Relaxed structures from a DFT study of a neutral Ge atom on Al's site in clean AlAs(110)

They can include metastable forms and reference structures, such as a clean host or a free molecule. Learned potentials proposed many of the starting structures, and made any amorphous part.

A slab (Al53As54GeH12, net moment 1 μB), relaxed in r2SCAN+rVV10 with the first 24 atoms held:
120
Lattice="12.0183 0 0 0 11.331 0 0 0 30" pbc="T T F"
H 0 0.912 6
H 4.006 0.912 6
H 8.012 0.912 6
H 2.003 3.366 6.041
H 6.009 3.366 6.041
H 10.015 3.366 6.041
H 0 6.578 6
H 4.006 6.578 6
H 8.012 6.578 6
H 2.003 9.031 6.041
H 6.009 9.031 6.041
H 10.015 9.031 6.041
Al 0 0 7.29
Al 4.006 0 7.29
Al 8.012 0 7.29
As 2.003 4.249 7.29
As 6.009 4.249 7.29
As 10.015 4.249 7.29
Al 0 5.665 7.29
Al 4.006 5.665 7.29
Al 8.012 5.665 7.29
As 2.003 9.915 7.29
As 6.009 9.915 7.29
As 10.015 9.915 7.29
As 0 1.34 9.325
As 4.006 1.34 9.324
As 8.012 1.34 9.325
Al 2.003 2.753 9.257
Al 6.009 2.753 9.257
Al 10.015 2.754 9.257
As 0 7.006 9.324
As 4.006 7.006 9.323
As 8.012 7.006 9.324
Al 2.003 8.419 9.257
Al 6.009 8.419 9.257
Al 10.015 8.419 9.257
As 2.003 4.168 11.272
As 6.009 4.168 11.272
As 10.015 4.168 11.274
Al 0 5.583 11.309
Al 4.006 5.583 11.307
Al 8.012 5.583 11.309
As 2.003 9.834 11.274
As 6.009 9.834 11.274
As 10.015 9.834 11.274
Al 0 11.249 11.31
Al 4.006 11.249 11.309
Al 8.012 11.249 11.31
As 0 1.339 13.303
As 4.006 1.339 13.302
As 8.012 1.339 13.303
Al 2.003 2.755 13.285
Al 6.01 2.755 13.285
Al 10.015 2.755 13.288
As 0 7.004 13.303
As 4.006 7.005 13.299
As 8.012 7.004 13.303
Al 2.003 8.42 13.286
Al 6.009 8.42 13.286
Al 10.015 8.42 13.286
As 2.002 4.169 15.294
As 6.01 4.169 15.294
As 10.015 4.167 15.299
Al -0.001 5.585 15.3
Al 4.006 5.586 15.294
Al 8.013 5.585 15.3
As 2.003 9.834 15.297
As 6.01 9.834 15.297
As 10.015 9.834 15.296
Al 4.006 11.249 15.298
Al 0 11.25 15.299
Al 8.013 11.25 15.299
As -0.001 1.338 17.297
As 4.006 1.342 17.292
As 8.013 1.338 17.297
Al 2.001 2.756 17.305
Al 6.012 2.756 17.306
Al 10.015 2.759 17.315
As 4.006 7.006 17.289
As 8.014 7.011 17.293
As 12.017 7.011 17.293
Al 2.005 8.424 17.311
Al 6.008 8.424 17.311
Al 10.015 8.43 17.313
As 1.997 4.159 19.318
As 6.016 4.159 19.318
As 10.015 4.156 19.335
Al 4.006 5.563 19.267
Al 8.016 5.592 19.284
Al 12.015 5.592 19.284
As 2.007 9.82 19.333
As 6.005 9.82 19.333
As 10.015 9.826 19.335
Al 0.004 11.255 19.294
Al 4.006 11.257 19.286
Al 8.009 11.255 19.294
As 0.011 1.367 21.304
As 4.006 1.365 21.296
As 8.001 1.367 21.304
As 0.001 7.027 21.295
As 4.006 7.001 21.252
As 8.011 7.027 21.295
Al 2.019 2.805 21.386
Al 5.993 2.805 21.386
Al 10.015 2.777 21.406
Al 2.011 8.446 21.407
Al 6.001 8.446 21.406
Al 10.015 8.451 21.407
Al 0.003 10.838 22.849
Al 8.009 10.838 22.849
Al 8.015 5.183 22.857
Al 12.016 5.182 22.857
Al 4.006 10.842 22.851
Ge 4.006 5.478 23.184
As 2.033 4.04 23.513
As 5.979 4.04 23.513
As 10.015 4.005 23.539
As 2.006 9.674 23.536
As 6.006 9.674 23.536
As 10.015 9.682 23.535

A slab (Al53As54GeH12, net moment 1 μB), relaxed in r2SCAN+rVV10 with the first 24 atoms held:
120
Lattice="12.0183 0 0 0 11.331 0 0 0 30" pbc="T T F"
H 0 0.912 6
H 4.006 0.912 6
H 8.012 0.912 6
H 2.003 3.366 6.041
H 6.009 3.366 6.041
H 10.015 3.366 6.041
H 0 6.578 6
H 4.006 6.578 6
H 8.012 6.578 6
H 2.003 9.031 6.041
H 6.009 9.031 6.041
H 10.015 9.031 6.041
Al 0 0 7.29
Al 4.006 0 7.29
Al 8.012 0 7.29
As 2.003 4.249 7.29
As 6.009 4.249 7.29
As 10.015 4.249 7.29
Al 0 5.665 7.29
Al 4.006 5.665 7.29
Al 8.012 5.665 7.29
As 2.003 9.915 7.29
As 6.009 9.915 7.29
As 10.015 9.915 7.29
As 0 1.341 9.323
As 4.006 1.341 9.323
As 8.012 1.34 9.324
Al 2.003 2.754 9.257
Al 6.009 2.754 9.257
Al 10.015 2.754 9.257
As 0 7.006 9.325
As 4.006 7.006 9.325
As 8.012 7.006 9.324
Al 2.003 8.419 9.257
Al 6.009 8.419 9.257
Al 10.015 8.419 9.257
As 2.003 4.169 11.274
As 6.009 4.168 11.274
As 10.015 4.168 11.274
Al -0.001 5.584 11.31
Al 4.007 5.584 11.31
Al 8.012 5.584 11.309
As 2.003 9.833 11.274
As 6.009 9.834 11.274
As 10.015 9.834 11.274
Al 0 11.249 11.307
Al 4.006 11.249 11.307
Al 8.012 11.249 11.309
As 0 1.34 13.299
As 4.007 1.34 13.299
As 8.012 1.337 13.303
Al 2.003 2.754 13.285
Al 6.011 2.755 13.287
Al 10.014 2.755 13.287
As 0 7.004 13.304
As 4.006 7.004 13.304
As 8.012 7.004 13.302
Al 2.003 8.42 13.287
Al 6.01 8.42 13.286
Al 10.015 8.42 13.286
As 2.003 4.174 15.296
As 6.011 4.171 15.296
As 10.013 4.171 15.296
Al 4.01 5.586 15.301
Al 8.012 5.59 15.302
Al 12.015 5.586 15.301
As 2.003 9.833 15.297
As 6.009 9.831 15.296
As 10.015 9.831 15.296
Al 4.008 11.246 15.289
Al 8.012 11.249 15.3
Al 12.016 11.246 15.289
As 4.015 1.34 17.282
As 8.012 1.343 17.293
As 12.01 1.34 17.282
Al 2.003 2.73 17.281
Al 6.015 2.765 17.311
Al 10.01 2.765 17.311
As 0.004 7.004 17.299
As 4.003 7.004 17.299
As 8.012 7.015 17.294
Al 2.003 8.424 17.312
Al 6.009 8.429 17.316
Al 10.016 8.429 17.316
As 2.003 4.17 19.291
As 6.018 4.166 19.328
As 10.007 4.166 19.328
Al 4.035 5.602 19.308
Al 8.012 5.607 19.296
Al 11.989 5.602 19.309
As 2.003 9.813 19.334
As 6.014 9.825 19.336
As 10.011 9.826 19.336
Al 0.003 11.23 19.255
Al 4.003 11.23 19.255
Al 8.012 11.26 19.29
As 4.024 1.352 21.264
As 8.013 1.377 21.287
As 12.001 1.352 21.264
Ge 2.003 2.766 21.326
As 0 7.038 21.304
As 4.006 7.038 21.304
As 8.012 7.036 21.301
Al 6.022 2.846 21.423
Al 10.004 2.848 21.424
Al 2.003 8.47 21.429
Al 6.013 8.474 21.424
Al 10.012 8.475 21.424
Al 4.048 5.131 22.781
Al 8.012 5.148 22.814
Al 11.976 5.129 22.779
Al 0.019 10.805 22.824
Al 3.989 10.805 22.824
Al 8.013 10.834 22.813
As 2.003 3.952 23.444
As 6.008 9.713 23.546
As 10.017 9.713 23.546
As 6.017 4.018 23.577
As 10.006 4.019 23.579
As 2.004 9.681 23.573

A slab (Al53As54GeH12, net moment 1 μB), relaxed in r2SCAN+rVV10 with the first 24 atoms held:
120
Lattice="12.0183 0 0 0 11.331 0 0 0 30" pbc="T T F"
H 0 0.912 6
H 4.006 0.912 6
H 8.012 0.912 6
H 2.003 3.366 6.041
H 6.009 3.366 6.041
H 10.015 3.366 6.041
H 0 6.578 6
H 4.006 6.578 6
H 8.012 6.578 6
H 2.003 9.031 6.041
H 6.009 9.031 6.041
H 10.015 9.031 6.041
Al 0 0 7.29
Al 4.006 0 7.29
Al 8.012 0 7.29
As 2.003 4.249 7.29
As 6.009 4.249 7.29
As 10.015 4.249 7.29
Al 0 5.665 7.29
Al 4.006 5.665 7.29
Al 8.012 5.665 7.29
As 2.003 9.915 7.29
As 6.009 9.915 7.29
As 10.015 9.915 7.29
As 0 1.34 9.325
As 4.006 1.34 9.325
As 8.012 1.34 9.325
Al 2.003 2.754 9.258
Al 6.009 2.754 9.258
Al 10.015 2.753 9.256
As 0 7.006 9.324
As 4.006 7.006 9.324
As 8.012 7.006 9.324
Al 2.003 8.419 9.257
Al 6.009 8.419 9.257
Al 10.015 8.419 9.257
As 2.002 4.169 11.275
As 6.01 4.169 11.275
As 10.015 4.168 11.272
Al 4.006 5.583 11.308
Al 8.014 5.584 11.309
Al 12.017 5.584 11.309
As 2.003 9.834 11.273
As 6.009 9.834 11.273
As 10.015 9.834 11.274
Al 0 11.249 11.31
Al 4.006 11.249 11.309
Al 8.012 11.249 11.31
As 0 1.338 13.303
As 4.006 1.337 13.304
As 8.012 1.338 13.303
Al 2.003 2.752 13.286
Al 6.009 2.752 13.286
Al 10.015 2.754 13.284
As 4.006 7.007 13.301
As 8.014 7.005 13.301
As 12.016 7.005 13.301
Al 2 8.42 13.285
Al 6.012 8.42 13.285
Al 10.015 8.426 13.291
As 1.999 4.166 15.298
As 6.013 4.166 15.298
As 10.015 4.166 15.293
Al 4.006 5.566 15.279
Al 8.017 5.586 15.296
Al 12.014 5.586 15.296
As 2.004 9.833 15.294
As 6.008 9.833 15.294
As 10.015 9.843 15.3
Al 4.006 11.25 15.302
Al 0.002 11.257 15.306
Al 8.01 11.257 15.306
As 0.003 1.346 17.305
As 4.006 1.333 17.303
As 8.009 1.346 17.305
Al 2.013 2.753 17.308
Al 5.999 2.753 17.307
Al 10.015 2.761 17.311
As 4.006 7.024 17.26
As 8.018 7.005 17.288
As 12.013 7.005 17.288
Al 1.98 8.436 17.314
Al 6.032 8.436 17.314
Al 10.015 8.434 17.315
As 10.015 4.139 19.332
Ge 4.006 5.577 19.271
Al 8.03 5.603 19.292
Al 12 5.603 19.292
As 2.003 9.818 19.326
As 6.009 9.818 19.326
As 10.015 9.818 19.334
Al 4.006 11.246 19.306
Al 8.013 11.248 19.299
Al 12.017 11.248 19.299
As 1.996 4.144 19.36
As 6.017 4.144 19.36
As 4.006 1.343 21.313
As 0.017 1.355 21.294
As 7.996 1.355 21.294
As 4.006 6.975 21.289
As 8.02 7.007 21.297
As 12.011 7.007 21.297
Al 10.015 2.77 21.425
Al 1.99 8.433 21.384
Al 6.023 8.433 21.383
Al 10.015 8.448 21.416
Al 2.025 2.797 21.483
Al 5.987 2.797 21.483
Al 4.006 5.038 22.783
Al 8.015 5.126 22.83
Al 12.015 5.126 22.83
Al 0.007 10.792 22.809
Al 4.006 10.776 22.813
Al 8.006 10.792 22.809
As 10.015 3.993 23.548
As 2.007 9.628 23.523
As 6.005 9.628 23.523
As 10.015 9.672 23.543
As 1.984 4.016 23.602
As 6.028 4.016 23.602

A slab (Al53As54GeH12, net moment 1 μB), relaxed in r2SCAN+rVV10 with the first 24 atoms held:
120
Lattice="12.0183 0 0 0 11.331 0 0 0 30" pbc="T T F"
H 0 0.912 6
H 4.006 0.912 6
H 8.012 0.912 6
H 2.003 3.366 6.041
H 6.009 3.366 6.041
H 10.015 3.366 6.041
H 0 6.578 6
H 4.006 6.578 6
H 8.012 6.578 6
H 2.003 9.031 6.041
H 6.009 9.031 6.041
H 10.015 9.031 6.041
Al 0 0 7.29
Al 4.006 0 7.29
Al 8.012 0 7.29
As 2.003 4.249 7.29
As 6.009 4.249 7.29
As 10.015 4.249 7.29
Al 0 5.665 7.29
Al 4.006 5.665 7.29
Al 8.012 5.665 7.29
As 2.003 9.915 7.29
As 6.009 9.915 7.29
As 10.015 9.915 7.29
As 0 1.342 9.324
As 4.007 1.342 9.324
As 8.012 1.338 9.325
Al 2.003 2.754 9.261
Al 6.011 2.754 9.257
Al 10.013 2.754 9.257
As 0.001 7.005 9.325
As 4.006 7.005 9.325
As 8.012 7.007 9.323
Al 2.003 8.418 9.256
Al 6.009 8.419 9.257
Al 10.015 8.419 9.257
As 2.003 4.172 11.283
As 6.012 4.171 11.271
As 10.013 4.171 11.271
Al 4.01 5.584 11.311
Al 8.012 5.592 11.313
Al 12.015 5.584 11.311
As 2.003 9.832 11.273
As 6.008 9.83 11.274
As 10.017 9.83 11.274
Al -0.001 11.246 11.304
Al 4.007 11.245 11.303
Al 8.012 11.246 11.31
As 4.013 1.339 13.295
As 8.012 1.339 13.298
As 12.012 1.339 13.295
Al 2.003 2.73 13.276
Al 6.015 2.759 13.283
Al 10.009 2.76 13.283
As 0.004 6.998 13.307
As 4.002 6.998 13.307
As 8.012 7.014 13.305
Al 2.003 8.419 13.286
Al 6.005 8.427 13.296
Al 10.02 8.427 13.296
As 2.003 4.175 15.293
As 6.017 4.17 15.291
As 10.008 4.17 15.29
Al 4.032 5.596 15.319
Al 8.012 5.6 15.306
Al 11.992 5.597 15.318
As 2.003 9.827 15.296
As 6.006 9.846 15.303
As 10.018 9.846 15.303
Al 0.013 11.246 15.281
Al 3.993 11.246 15.281
Al 8.012 11.26 15.302
As 4.01 1.341 17.299
As 8.012 1.341 17.295
As 12.014 1.341 17.3
Ge 2.003 2.77 17.323
Al 6.027 2.792 17.323
Al 9.998 2.793 17.323
As 4.009 7.015 17.295
As 8.012 7.013 17.295
As 12.016 7.015 17.295
Al 2.003 8.428 17.324
Al 6.013 8.436 17.323
Al 10.011 8.436 17.323
As 2.003 4.158 19.343
As 6.017 4.152 19.343
As 10.007 4.152 19.343
Al 4.036 5.589 19.286
Al 8.012 5.592 19.299
Al 11.989 5.589 19.286
As 2.003 9.814 19.336
As 6.009 9.834 19.325
As 10.015 9.834 19.325
Al 0.011 11.239 19.327
Al 3.995 11.239 19.327
Al 8.012 11.258 19.306
As 4.016 1.349 21.304
As 12.008 1.349 21.304
As 8.012 1.354 21.301
As 0.002 7.021 21.277
As 4.005 7.021 21.277
As 8.012 7.032 21.282
Al 2.003 2.745 21.438
Al 6.015 2.79 21.437
Al 10.009 2.79 21.437
Al 2.003 8.453 21.429
Al 6.008 8.465 21.417
Al 10.016 8.465 21.417
Al 4.017 5.135 22.795
Al 8.012 5.144 22.805
Al 12.007 5.135 22.795
Al 4.008 10.781 22.818
Al 8.012 10.786 22.812
Al 12.016 10.781 22.818
As 2.003 4.021 23.516
As 6.013 4.021 23.554
As 10.012 4.021 23.554
As 2.003 9.665 23.556
As 6.01 9.664 23.554
As 10.014 9.664 23.554

A slab (Al53As54GeH12, net moment 1 μB), relaxed in r2SCAN+rVV10 with the first 24 atoms held:
120
Lattice="12.0183 0 0 0 11.331 0 0 0 30" pbc="T T F"
H 0 0.912 6
H 4.006 0.912 6
H 8.012 0.912 6
H 2.003 3.366 6.041
H 6.009 3.366 6.041
H 10.015 3.366 6.041
H 0 6.578 6
H 4.006 6.578 6
H 8.012 6.578 6
H 2.003 9.031 6.041
H 6.009 9.031 6.041
H 10.015 9.031 6.041
Al 0 0 7.29
Al 4.006 0 7.29
Al 8.012 0 7.29
As 2.003 4.249 7.29
As 6.009 4.249 7.29
As 10.015 4.249 7.29
Al 0 5.665 7.29
Al 4.006 5.665 7.29
Al 8.012 5.665 7.29
As 2.003 9.915 7.29
As 6.009 9.915 7.29
As 10.015 9.915 7.29
Al 2.003 2.746 9.246
As 4.007 1.339 9.327
As 8.012 1.339 9.327
As 12.017 1.339 9.327
Al 6.011 2.754 9.259
Al 10.014 2.754 9.259
As 4.01 7.01 9.322
As 8.012 7.001 9.326
As 12.014 7.01 9.322
Al 2.003 8.417 9.258
Al 6.015 8.42 9.257
Al 10.01 8.42 9.257
As 2.003 4.209 11.223
As 6.01 4.167 11.278
As 10.015 4.166 11.278
Al 4.022 5.598 11.312
Al 8.012 5.585 11.316
Al 12.003 5.598 11.312
As 2.003 9.827 11.278
As 6.014 9.83 11.277
As 10.011 9.83 11.277
Al 0 11.236 11.302
Al 4.006 11.236 11.303
Al 8.012 11.252 11.315
As 4.049 1.297 13.317
As 8.012 1.338 13.311
As 11.975 1.296 13.317
Ge 2.003 2.758 13.298
Al 6.018 2.765 13.298
Al 10.006 2.765 13.299
As 4.008 7.004 13.311
As 8.012 7.002 13.311
As 12.017 7.004 13.311
Al 2.003 8.418 13.298
Al 6.011 8.422 13.298
Al 10.013 8.422 13.298
As 6.01 4.165 15.311
As 10.014 4.165 15.311
Al 4.022 5.596 15.316
Al 8.012 5.586 15.314
Al 12.003 5.595 15.316
As 2.003 9.824 15.31
As 6.015 9.827 15.312
As 10.009 9.826 15.312
Al -0.001 11.233 15.332
Al 4.007 11.233 15.332
Al 8.012 11.251 15.315
As 2.003 4.2 15.364
As 4.008 1.336 17.311
As 8.012 1.339 17.307
As 12.016 1.336 17.31
Al 6.01 2.756 17.332
Al 10.014 2.756 17.332
As 4.01 7.008 17.311
As 8.012 6.998 17.311
As 12.014 7.008 17.311
Al 2.003 8.419 17.332
Al 6.016 8.423 17.335
Al 10.008 8.423 17.335
Al 2.003 2.745 17.35
As 6.007 4.149 19.349
As 10.017 4.149 19.349
Al 0 5.58 19.302
Al 4.006 5.58 19.302
Al 8.012 5.576 19.305
As 2.003 9.817 19.346
As 6.011 9.819 19.349
As 10.013 9.819 19.349
Al -0.001 11.246 19.307
Al 4.007 11.246 19.307
Al 8.012 11.251 19.305
As 2.003 4.15 19.355
As 0 1.352 21.312
As 4.005 1.352 21.312
As 8.012 1.358 21.309
As -0.001 7.019 21.305
As 4.007 7.019 21.305
As 8.012 7.016 21.307
Al 2.003 2.778 21.434
Al 6.007 2.781 21.427
Al 10.017 2.781 21.427
Al 2.003 8.443 21.422
Al 6.01 8.443 21.423
Al 10.014 8.443 21.423
Al 0 5.165 22.861
Al 4.006 5.165 22.861
Al 8.012 5.162 22.86
Al -0.001 10.825 22.86
Al 4.007 10.825 22.86
Al 8.012 10.829 22.857
As 2.003 4.013 23.558
As 6.008 4.01 23.555
As 10.016 4.01 23.555
As 2.003 9.669 23.552
As 6.011 9.671 23.552
As 10.013 9.671 23.552
